Relaxed structures from a DFT study of these cases:
- an O vacancy with 2 N in place of 2 O beside it near the interface of amorphous ZrO2 on amorphous Al2O3
- an O vacancy near the interface of amorphous ZrO2 on amorphous Al2O3

They can include metastable forms and reference structures, such as a clean host or a free molecule. Learned potentials proposed many of the starting structures, and made any amorphous part.

A periodic cell (Al52N2O155Zr40, charge +2), relaxed in r2SCAN:
249
Lattice="11 0 0 0 11 0 0 0 23.5601" pbc="T T T"
O 0.653 4.509 0.126
Zr 10.96 6.554 0.136
Al 3.222 7.133 0.089
Zr 4.572 2.265 0.441
Zr 1.064 9.459 0.375
O 9.564 3.087 0.515
O 7.01 7.252 0.505
O 2.263 0.146 0.583
O 3.665 5.41 0.555
Zr 8.089 1.779 0.851
O 10.038 8.279 1.033
Zr 4.429 9.994 1.047
Zr 7.985 8.9 1.086
O 1.601 7.529 1.278
O 4.312 7.776 1.422
O 8.54 10.917 1.433
O 7.368 4.983 1.598
O 0.795 1.933 1.661
O 6.259 9.81 1.773
Zr 5.287 5.806 1.884
O 4.326 1.075 2.001
O 4.943 3.674 2.018
Zr 10.944 3.8 2.141
O 10.184 5.859 2.092
O 0.737 9.754 2.402
O 6.943 1.621 2.638
O 3.294 9.878 2.714
Zr 2.018 0.586 2.77
O 1.574 4.295 3.049
Zr 10.581 8.004 3.025
O 8.458 8.903 3.139
Zr 2.89 7.938 3.23
Zr 8.204 5.289 3.418
O 3.868 6.157 3.382
O 6.58 6.685 3.392
Zr 7.349 10.754 3.456
Zr 5.142 2.404 3.598
O 9.429 3.561 3.552
O 1.181 6.978 3.948
O 3.253 1.59 4.112
O 9.033 0.646 4.187
O 6.861 3.857 4.228
O 9.354 6.894 4.372
O 0.918 0.713 4.46
O 6.007 9.521 4.458
Zr 2.573 5.005 4.576
O 4.326 3.932 4.714
Zr 7.43 7.897 4.891
Zr 8.318 2.423 4.983
O 10.866 8.909 4.952
O 3.339 8.428 5.118
O 6.461 1.361 5.175
O 1.744 3.402 5.635
O 7.512 5.871 5.641
Zr 10.349 10.768 5.551
O 8.397 9.632 5.719
Zr 2.297 1.408 5.944
Zr 5.743 4.766 6
Zr 10.908 7.084 5.959
Zr 4.719 9.457 6.097
O 1.645 5.951 6.244
O 4.097 0.443 6.342
O 9.957 1.808 6.28
O 10.249 5.109 6.266
O 4.185 5.974 6.564
O 6.418 8.232 6.647
O 7.718 3.33 6.723
O 1.27 10.816 6.733
O 4.898 3.278 7.217
Zr 0.789 4.106 7.271
Zr 5.8 1.424 7.413
Zr 8.498 5.144 7.446
O 9.237 7.302 7.363
Zr 7.782 9.517 7.633
O 9.916 10.331 7.654
O 7.755 0.642 7.814
Zr 2.869 6.895 7.797
O 0.722 7.934 7.756
O 1.689 2.294 7.916
O 3.493 8.844 7.894
O 5.776 10.309 7.856
O 6.495 5.309 7.973
Zr 9.512 1.527 8.267
O 10.059 3.62 8.363
Zr 0.848 9.947 8.463
O 1.476 5.473 8.642
O 4.203 1.087 9.031
Zr 5.168 4.294 9.074
O 6.3 2.483 9.187
Zr 10.042 7.394 9.321
O 8.908 5.642 9.406
O 4.079 6.079 9.442
O 0.021 0.722 9.506
Zr 4.317 10.046 9.456
O 8.456 8.753 9.586
Zr 2.315 1.828 9.836
O 3.288 3.683 9.825
O 5.665 8.464 9.828
O 2.279 10.54 9.83
O 8.98 2.186 10.144
O 0.115 8.892 10.148
O 2.344 7.48 10.296
Zr 9.759 4.042 10.521
O 0.899 3.679 10.621
Zr 2.202 5.374 10.564
O 5.874 10.818 10.749
Zr 5.63 1.771 10.922
O 5.747 4.201 11.049
O 10.814 6.161 10.992
Zr 4.552 7.399 11.139
Zr 7.202 9.346 11.125
Zr 10.183 0.791 11.459
O 3.751 1.66 11.498
O 3.747 9.198 11.496
Zr 1.609 9.021 11.624
O 1.343 1.414 11.743
O 8.262 0.172 11.864
O 8.514 4.507 12.054
O 3.364 5.988 12.224
O 10.235 2.666 12.294
Al 0.923 3.131 12.347
Al 6.88 4.045 12.321
N 6.366 7.7 12.351
O 10.96 10.091 12.369
O 6.711 2.301 12.612
Al 10.88 6.312 12.77
Al 2.784 1.252 12.931
O 1.207 7.486 13.018
O 0.782 4.81 13.097
N 7.307 8.729 13.092
Al 8.066 1.303 13.391
O 2.12 10.503 13.392
O 2.22 2.897 13.563
Al 7.484 6.839 13.551
O 9.262 6.294 13.669
Al 2.796 6.628 13.814
O 4.242 0.693 13.896
O 9.744 0.707 13.876
O 6.893 5.004 13.867
Al 0.296 10.686 14.075
Al 8.778 4.541 14.241
O 3.492 8.228 14.231
O 8.563 2.801 14.412
Al 3.546 10.029 14.409
O 6.974 0.433 14.52
O 4.478 5.974 14.671
Al 6.909 9.656 14.701
Al 1.514 4.103 14.794
Al 5.485 1.314 14.938
Al 10.151 2.102 15.023
O 0.798 1.22 15.061
Al 5.628 4.817 15.22
O 1.994 5.817 15.232
O 6.761 7.26 15.176
O 10.679 3.962 15.294
Al 4.876 7.636 15.27
O 5.228 9.531 15.339
O 5.418 3.05 15.369
O 10.799 9.677 15.437
O 8.194 9.274 15.858
O 2.97 10.741 15.941
O 8.436 5.191 15.994
Al 2.119 1.317 16.225
O 2.268 3.181 16.172
Al 8.181 7.504 16.288
O 9.63 1.29 16.514
O 9.928 7.141 16.461
Al 9.328 10.489 16.546
Al 10.202 5.246 16.63
O 5.201 0.97 16.73
Al 0.045 8.502 16.725
O 4.332 7.515 16.939
Al 2.22 6.252 16.983
O 5.886 4.891 17.066
Al 4.327 10.387 17.108
Al 5.518 2.676 17.189
O 1.613 7.931 17.337
Al 7.678 4.657 17.545
O 0.691 5.499 17.509
O 7.257 2.868 17.551
O 8.009 0.044 17.837
Al 8.533 1.708 17.794
O 7.331 7.267 17.803
O 10.308 9.738 17.841
O 2.508 1.525 17.92
Al 2.529 3.378 17.951
O 3.183 5.197 18.04
O 9.568 4.379 18.117
Al 5.6 7.794 18.103
O 5.596 9.575 18.159
O 3.03 10.1 18.391
O 4.405 3.177 18.51
Al 4.884 5.048 18.629
Al 2.16 8.681 18.859
Al 6.998 10.251 18.996
O 1.145 3.548 19.11
Al 0.145 5.052 19.217
O 7.604 5.133 19.273
O 9.118 2.098 19.375
O 5.29 6.651 19.386
Al 10.674 10.395 19.45
Al 2.648 0.516 19.464
Al 7.984 6.955 19.536
O 0.829 0.66 19.732
O 9.718 6.875 19.673
Al 8.799 3.872 19.824
O 7.628 8.837 19.794
O 0.693 9.011 19.819
O 1.124 6.265 20.123
O 3.043 7.942 20.163
O 6.664 0.476 20.285
O 2.719 2.033 20.447
Al 0.957 2.334 20.391
O 5.289 4.462 20.41
Al 3.939 3.246 20.597
Al 0.009 7.576 20.585
O 9.406 10.797 20.583
O 10.261 4.271 20.743
Al 8.236 1.315 20.76
O 3.697 10.657 20.777
Al 2.663 6.329 21.01
O 7.83 3.086 21.117
Al 5.649 6.083 21.203
O 7.221 6.928 21.235
O 2.935 4.542 21.348
Al 3.905 8.899 21.411
Al 5.228 0.306 21.461
Al 7.177 8.661 21.494
O 5.029 2.248 21.596
O 5.606 9.38 21.717
Al 6.345 3.454 21.89
O 4.265 6.963 21.959
O 0.38 2.401 22.089
O 0.019 8.088 22.288
Al 9.463 10.618 22.342
O 8.399 1.002 22.514
Al 10.278 3.846 22.554
O 6.275 5.059 22.619
O 1.882 6.359 22.646
O 8.348 9.286 22.63
O 9.327 5.491 22.939
O 3.039 8.928 23.05
Al 2.419 4.548 23.115
O -0.001 10.959 23.085
O 5.037 0.369 23.232
O 2.691 2.773 23.428
Al 1.204 1.525 23.491
O 6.532 2.691 23.538
Al 7.661 5.705 23.523

A periodic cell (Al52N2O155Zr40, charge +2, net moment 2 μB), relaxed in r2SCAN:
249
Lattice="11 0 0 0 11 0 0 0 23.5601" pbc="T T T"
O 0.68 4.508 0.125
Zr 10.987 6.553 0.131
Al 3.252 7.133 0.085
Zr 4.603 2.253 0.426
Zr 1.087 9.457 0.372
O 9.595 3.081 0.506
O 7.037 7.259 0.507
O 2.288 0.14 0.591
O 3.691 5.408 0.558
Zr 8.119 1.772 0.84
O 10.059 8.281 1.028
Zr 8.005 8.915 1.077
Zr 4.45 9.989 1.058
O 1.623 7.531 1.283
O 4.333 7.773 1.429
O 8.571 10.916 1.433
O 7.395 4.984 1.582
O 0.827 1.934 1.664
O 6.28 9.816 1.787
Zr 5.304 5.795 1.878
O 4.335 1.069 2
O 4.969 3.664 2.011
Zr 10.972 3.801 2.136
O 10.192 5.857 2.093
O 0.75 9.761 2.406
O 6.96 1.606 2.627
O 3.315 9.868 2.738
Zr 2.046 0.586 2.773
Zr 10.588 8.023 3.02
O 1.583 4.301 3.076
O 8.473 8.899 3.137
Zr 2.901 7.928 3.24
Zr 8.233 5.287 3.386
O 3.88 6.148 3.38
O 6.6 6.667 3.394
O 9.45 3.56 3.544
Zr 7.37 10.749 3.481
Zr 5.165 2.385 3.583
O 1.176 7.005 3.95
O 3.267 1.6 4.114
O 9.067 0.664 4.18
O 6.886 3.86 4.22
O 9.353 6.893 4.376
O 0.954 0.72 4.486
O 6.01 9.485 4.465
Zr 2.608 4.994 4.597
O 4.357 3.915 4.703
Zr 7.43 7.885 4.884
Zr 8.324 2.433 4.983
O 10.856 8.924 4.962
O 6.5 1.338 5.151
O 3.338 8.37 5.165
Zr 10.373 10.792 5.542
O 1.779 3.395 5.66
O 7.484 5.884 5.686
O 8.391 9.663 5.693
Zr 10.89 7.088 5.949
Zr 2.341 1.397 5.961
Zr 5.758 4.723 5.999
Zr 4.73 9.409 6.117
O 1.608 5.939 6.223
O 4.153 0.382 6.261
O 9.959 1.842 6.294
O 10.197 5.123 6.284
O 4.151 5.907 6.539
O 7.682 3.348 6.717
O 6.448 8.225 6.665
O 1.318 10.805 6.755
O 4.857 3.202 7.191
Zr 0.734 4.101 7.246
Zr 5.774 1.36 7.448
O 9.214 7.336 7.384
Zr 8.448 5.159 7.477
Zr 7.808 9.525 7.609
O 9.932 10.357 7.635
O 0.721 7.939 7.743
O 7.76 0.648 7.831
Zr 2.843 6.873 7.758
O 1.577 2.294 7.914
O 5.784 10.27 7.91
O 6.433 5.23 8.02
O 3.56 8.786 7.974
Zr 9.517 1.541 8.277
O 9.986 3.656 8.391
Zr 0.83 9.942 8.47
O 1.442 5.46 8.616
O 3.984 1.008 8.818
Zr 5.078 4.15 9.037
O 6.161 2.376 9.256
Zr 10.012 7.407 9.331
O 8.829 5.686 9.449
O 4.05 6.04 9.395
O 0.009 0.729 9.533
Zr 4.299 10.1 9.508
O 8.484 8.856 9.594
Zr 2.27 1.802 9.791
O 3.196 3.67 9.824
O 2.23 10.505 9.881
O 5.809 8.503 10.077
O 8.958 2.178 10.164
O 0.096 8.877 10.153
O 2.286 7.445 10.279
Zr 9.683 4.057 10.549
O 0.815 3.699 10.607
Zr 2.097 5.366 10.559
O 5.866 10.948 10.666
O 10.784 6.158 10.995
Zr 4.439 7.323 10.996
O 5.643 4.034 11.079
Zr 7.276 9.613 11.08
Zr 5.715 1.892 11.225
O 3.781 1.591 11.436
O 3.721 9.163 11.447
Zr 10.203 0.88 11.503
Zr 1.592 9.042 11.619
O 1.336 1.464 11.749
O 8.206 0.327 11.907
O 8.354 4.469 12.068
N 6.291 6.719 12.118
Al 6.661 4.864 12.165
O 3.336 5.983 12.202
O 10.222 2.763 12.297
Al 0.927 3.184 12.352
O 10.946 10.136 12.354
Al 10.881 6.332 12.778
Al 2.802 1.266 12.908
O 1.199 7.511 13.018
O 6.473 2.12 13.062
O 0.808 4.851 13.09
N 7.409 8.961 13.07
O 2.134 10.514 13.357
Al 8.093 1.353 13.539
O 2.267 2.934 13.523
Al 7.558 7.126 13.461
O 9.218 6.345 13.589
O 9.82 0.785 13.847
Al 2.809 6.644 13.805
O 4.253 0.689 13.876
O 6.802 4.952 13.956
Al 8.561 4.564 14.116
Al 0.338 10.721 14.076
O 3.524 8.252 14.179
Al 3.57 10.053 14.398
O 8.642 2.85 14.47
O 4.485 6.013 14.641
O 7.111 0.413 14.714
Al 5.615 1.452 14.697
Al 1.599 4.098 14.82
Al 6.96 9.658 14.821
O 0.873 1.239 15.055
Al 10.242 2.161 15.066
O 6.798 7.398 15.076
O 2.034 5.83 15.236
Al 5.562 4.806 15.252
Al 4.884 7.663 15.254
O 5.24 9.527 15.343
O 5.331 3.07 15.428
O 10.844 3.914 15.374
O 10.84 9.697 15.417
O 8.48 5.262 15.949
O 8.282 9.221 15.904
O 2.978 10.712 15.934
Al 2.205 1.317 16.216
O 2.396 3.177 16.161
Al 8.256 7.419 16.249
O 10.022 7.129 16.409
O 9.678 1.285 16.508
Al 10.271 5.223 16.588
Al 9.37 10.487 16.561
O 5.232 0.931 16.677
Al 0.099 8.511 16.7
O 4.362 7.502 16.923
O 5.929 4.979 17.048
Al 2.267 6.259 16.994
Al 4.385 10.384 17.063
Al 5.52 2.578 17.174
O 1.661 7.94 17.333
O 7.266 2.88 17.495
Al 7.704 4.673 17.499
O 0.738 5.504 17.517
O 8.051 0.042 17.833
Al 8.544 1.718 17.756
O 7.382 7.246 17.766
O 10.373 9.739 17.833
O 2.547 1.528 17.92
Al 2.582 3.379 17.948
O 3.233 5.196 18.047
O 9.591 4.378 18.076
Al 5.649 7.775 18.074
O 5.644 9.553 18.13
O 3.091 10.102 18.385
O 4.462 3.172 18.508
Al 4.947 5.041 18.615
Al 2.207 8.693 18.852
Al 7.031 10.24 18.975
O 1.188 3.547 19.104
Al 0.18 5.05 19.205
O 7.631 5.124 19.247
O 9.117 2.102 19.345
O 5.342 6.653 19.38
Al 10.72 10.398 19.442
Al 2.695 0.514 19.453
Al 8.016 6.944 19.514
O 0.873 0.66 19.734
O 9.75 6.872 19.665
Al 8.823 3.869 19.796
O 7.661 8.824 19.777
O 0.737 9.012 19.822
O 1.152 6.256 20.131
O 3.077 7.935 20.157
O 6.693 0.464 20.274
O 2.766 2.031 20.443
Al 1.005 2.334 20.385
O 5.331 4.462 20.411
Al 3.983 3.246 20.587
Al 0.043 7.575 20.575
O 9.444 10.803 20.569
Al 8.262 1.315 20.74
O 10.285 4.263 20.723
O 3.728 10.651 20.783
Al 2.695 6.325 21.005
O 7.867 3.089 21.114
Al 5.682 6.086 21.194
O 7.264 6.918 21.234
O 2.975 4.539 21.349
Al 3.939 8.894 21.407
Al 5.263 0.295 21.457
Al 7.215 8.655 21.477
O 5.065 2.244 21.598
O 5.643 9.371 21.712
Al 6.38 3.458 21.884
O 4.297 6.962 21.959
O 0.418 2.405 22.082
O 0.05 8.085 22.286
Al 9.494 10.62 22.326
O 8.423 0.998 22.502
Al 10.303 3.843 22.537
O 6.298 5.061 22.62
O 1.913 6.356 22.647
O 8.38 9.287 22.62
O 9.357 5.491 22.932
Al 2.447 4.545 23.109
O 3.068 8.926 23.052
O 0.027 10.96 23.083
O 5.066 0.356 23.233
O 2.721 2.77 23.43
Al 1.231 1.525 23.489
O 6.562 2.692 23.536
Al 7.687 5.719 23.504

A periodic cell (Al52N2O155Zr40, charge -1, net moment 1 μB), relaxed in r2SCAN:
249
Lattice="11 0 0 0 11 0 0 0 23.5601" pbc="T T T"
O 0.694 4.5 0.13
Al 3.262 7.127 0.078
Zr 0.009 6.549 0.154
Zr 4.614 2.247 0.421
Zr 1.103 9.455 0.377
O 9.595 3.084 0.517
O 3.708 5.4 0.541
O 7.075 7.249 0.494
O 2.301 0.141 0.567
Zr 8.117 1.772 0.835
O 10.09 8.276 1.047
Zr 4.478 9.974 1.043
Zr 8.027 8.908 1.083
O 1.664 7.537 1.248
O 4.37 7.76 1.404
O 8.606 10.919 1.4
O 7.42 4.974 1.59
O 0.841 1.934 1.658
O 6.304 9.815 1.769
Zr 5.338 5.779 1.869
O 4.327 1.06 1.983
O 4.988 3.653 1.993
O 10.222 5.854 2.097
Zr 10.991 3.801 2.158
O 0.763 9.788 2.387
O 6.944 1.583 2.58
O 3.329 9.857 2.708
Zr 2.074 0.585 2.761
O 1.609 4.308 3.065
Zr 10.642 8.024 3.054
O 8.492 8.926 3.12
Zr 2.972 7.913 3.249
Zr 8.256 5.324 3.412
O 3.934 6.123 3.366
O 6.634 6.707 3.35
Zr 7.416 10.761 3.498
Zr 5.177 2.363 3.583
O 9.478 3.592 3.566
O 1.258 7.034 3.88
O 3.292 1.572 4.11
O 9.087 0.739 4.164
O 6.915 3.889 4.199
O 9.379 6.927 4.37
O 6.021 9.53 4.446
O 0.97 0.733 4.454
Zr 2.646 4.99 4.612
O 4.385 3.886 4.686
Zr 7.453 7.932 4.882
Zr 8.354 2.487 5.021
O 10.88 8.94 4.953
O 6.499 1.393 5.119
O 3.404 8.37 5.162
Zr 10.393 10.82 5.516
O 1.8 3.384 5.634
O 7.498 5.939 5.644
O 8.421 9.709 5.603
Zr 2.332 1.392 5.975
Zr 5.798 4.74 5.971
Zr 10.841 7.136 6.075
Zr 4.763 9.439 6.144
O 1.568 5.908 6.162
O 4.145 0.413 6.28
O 10.018 1.938 6.276
O 10.175 5.123 6.267
O 4.127 5.902 6.406
O 7.687 3.446 6.701
O 6.482 8.286 6.65
O 1.283 10.847 6.757
O 4.855 3.269 7.191
Zr 0.728 4.111 7.207
Zr 5.756 1.429 7.448
Zr 8.483 5.255 7.516
O 9.287 7.316 7.458
O 1.056 8.075 7.471
Zr 2.854 6.907 7.649
Zr 7.805 9.673 7.593
O 9.914 10.445 7.562
O 7.769 0.8 7.666
O 1.587 2.311 7.911
O 6.412 5.328 7.947
O 5.809 10.349 7.899
O 3.74 8.743 7.963
Zr 9.533 1.601 8.264
O 10.017 3.705 8.414
O 1.521 5.448 8.549
Zr 0.736 9.876 8.464
O 4.038 1.058 8.865
Zr 5.098 4.258 9.035
O 6.205 2.469 9.207
O 4.037 6.088 9.374
O 8.371 9.218 9.445
O 10.967 0.728 9.531
O 8.649 5.576 9.537
Zr 4.333 10.102 9.516
Zr 2.263 1.798 9.79
O 3.235 3.67 9.803
O 2.212 10.506 9.752
Zr 9.447 7.472 10.006
O 8.916 2.181 10.136
O 0.081 8.778 10.093
O 5.742 8.454 10.174
O 2.285 7.441 10.319
Zr 2.071 5.336 10.498
O 0.858 3.631 10.612
Zr 9.654 4.052 10.589
O 5.881 10.968 10.617
O 5.676 4.122 11.048
Zr 4.322 7.362 11.015
Zr 5.691 1.877 11.086
O 10.803 5.99 11.057
Zr 7.258 9.507 11.32
O 3.761 1.601 11.448
O 3.617 9.22 11.428
Zr 10.159 0.837 11.476
Zr 1.523 9.002 11.613
N 8.52 7.75 11.669
O 1.326 1.403 11.75
O 8.221 0.336 11.972
O 8.352 4.484 12.139
Al 6.652 4.892 12.227
O 3.301 5.936 12.194
O 10.209 2.712 12.273
Al 0.919 3.132 12.363
O 10.936 10.126 12.359
Al 10.824 6.264 12.842
Al 2.78 1.205 12.9
O 6.488 2.139 12.936
O 1.171 7.463 13.021
O 0.774 4.769 13.177
N 6.721 9.019 13.191
Al 7.716 7.437 13.295
O 2.118 10.483 13.43
Al 8.114 1.35 13.534
O 2.245 2.857 13.555
O 4.267 0.65 13.848
O 9.253 6.263 13.796
Al 2.799 6.606 13.807
O 9.81 0.754 13.903
O 6.683 4.7 13.989
Al 0.319 10.7 14.099
Al 8.476 4.58 14.163
O 3.573 8.215 14.155
Al 5.627 1.582 14.401
Al 3.595 10.026 14.448
O 8.652 2.844 14.465
O 4.439 5.916 14.624
O 7.029 0.535 14.772
Al 1.555 4.076 14.827
Al 6.813 9.77 14.83
O 6.824 7.192 15.018
O 0.839 1.204 15.121
Al 10.216 2.133 15.112
O 1.998 5.82 15.242
Al 4.962 7.58 15.184
Al 5.48 4.694 15.28
O 10.798 9.64 15.416
O 5.255 2.899 15.532
O 10.847 3.846 15.474
O 5.176 9.511 15.538
O 8.188 9.202 15.839
O 8.447 5.17 16.011
O 3.038 10.787 15.963
Al 2.189 1.331 16.237
O 2.403 3.185 16.171
Al 8.192 7.356 16.182
O 9.616 1.232 16.524
O 9.955 7.098 16.461
Al 9.305 10.428 16.545
Al 10.241 5.186 16.614
Al 0.049 8.466 16.71
O 4.325 7.356 16.852
Al 2.277 6.256 16.982
O 5.865 4.904 17.069
Al 4.353 10.312 17.169
Al 5.488 2.448 17.301
O 1.626 7.922 17.337
O 5.251 0.781 17.382
Al 7.644 4.638 17.522
O 0.727 5.5 17.525
O 7.233 2.847 17.555
O 7.339 7.195 17.741
Al 8.483 1.647 17.771
O 10.33 9.709 17.83
O 8.003 10.969 17.833
O 2.456 1.546 17.947
Al 2.522 3.388 17.962
Al 5.588 7.646 18.026
O 9.603 4.364 18.136
O 3.186 5.181 18.076
O 5.531 9.372 18.252
O 2.975 10.074 18.394
O 4.39 3.169 18.584
Al 4.894 4.986 18.631
Al 2.133 8.659 18.873
Al 6.912 10.209 18.944
O 1.157 3.544 19.142
Al 0.141 5.043 19.208
O 9.108 2.054 19.338
O 7.612 5.109 19.256
Al 2.665 0.503 19.448
O 5.286 6.585 19.376
Al 10.675 10.379 19.435
Al 7.999 6.947 19.484
O 9.729 6.842 19.674
O 0.838 0.632 19.752
Al 8.811 3.836 19.789
O 7.678 8.833 19.752
O 0.675 8.984 19.835
O 1.122 6.239 20.148
O 3.041 7.919 20.161
O 6.681 0.424 20.286
Al 0.976 2.307 20.395
O 5.337 4.424 20.449
O 2.729 1.993 20.48
Al 3.962 3.206 20.57
Al 0.006 7.547 20.598
O 9.433 10.788 20.589
Al 8.242 1.278 20.733
O 10.252 4.235 20.748
O 3.729 10.629 20.763
Al 2.683 6.305 20.995
O 7.828 3.049 21.077
Al 5.685 6.068 21.188
O 7.244 6.928 21.195
O 2.969 4.521 21.334
Al 5.253 0.281 21.449
Al 7.225 8.664 21.447
Al 3.942 8.875 21.387
O 5.046 2.217 21.591
O 5.642 9.352 21.709
Al 6.357 3.454 21.855
O 4.298 6.946 21.941
O 0.412 2.396 22.098
O 0.043 8.065 22.298
Al 9.491 10.62 22.343
O 8.423 1 22.5
Al 10.31 3.84 22.554
O 6.329 5.059 22.616
O 1.923 6.341 22.641
O 8.382 9.277 22.613
O 9.376 5.491 22.94
O 3.086 8.919 23.035
Al 2.458 4.538 23.103
O 0.034 10.951 23.077
O 5.084 0.346 23.225
O 2.731 2.767 23.426
Al 1.241 1.52 23.488
O 6.562 2.689 23.508
Al 7.711 5.699 23.52
